DFT results

Compound  Symmetry  Case  Theory  Remark  Result  measured
WRu  P4₂/mmc, no. 131  -  r2SCAN+SOC  -  V/N 15 Å^3/atom  -
Pb₃SnSe₃Te  R3m, no. 160  -  GFN1-xTB (tight binding)  -  V/N 26 Å^3/atom  -
Fe₃GaAl₂  P4/mmm, no. 123  -3.6% biaxial strain parallel to (001), zero out-of-plane strain  DFT-r2SCAN  doubtful: it relaxed to a cell whose proportions differ from the given one's by over 8%; without LO-TO splitting  ω_max(Γ) 421 1/cm  -
La2ZnPtO6  R-3  -  DFT-PBEsol  -  V/N 12 Å^3/atom  -
Ti₃Si  Pm3̄n, no. 223  -  r2SCAN-L  -  ΔEf -0.4 eV atom⁻¹  -
Ba₂SrO₃  Immm, no. 71  -  rigid-ion Morse (force field)  -  V/N 20 Å^3/atom  -
CaYAu₂Ge₂  P3̄m1, no. 164  -  DFT-HSE06  -  V/N 22 Å^3/atom  -
BiAlPAs  Cc, no. 9  -  MACE-MPA-0 (machine-learned potential)  -  incompressibility 34 GPa  -
HfSSe  P3m1, no. 156  +1% (0001) biaxial strain  optB88-vdW  -  calculated minimum direct band gap 1.052 eV  -
Bi2Se3  P-3m1  -  r2SCAN+D3(BJ)  -  D_calc 7.365 g/cm³; average distance from each atom to its closest neighbor 2.893 Å; lattice parameter a 4.136 Å; lattice parameter c 9.968 Å; mean Bi-site bond distance (CN = 6) 2.961 Å  Bi2Se3 (R-3m): density 7500 kg/m³, or 7.5 g/cm³
TbMn₂Si₂  I4/mmm, no. 139  -  DFT-r2SCAN  not the ground state; doubtful: the cell isn't fully relaxed  electronic density of states near the Fermi level (within about 0.4 eV) 1.036 states/eV per atom; spin polarization around the Fermi energy -60.11 %; maximum spin magnetic moment on a single atom 5.998 Bohr magnetons  ordered moment 9 μB (for Tb)
Sn₄SSeTe₂  R3m, no. 160  +1.2% (112̄0) biaxial strain  DFT-r2SCAN  without LO-TO splitting  ω_max(Γ) 193 1/cm  -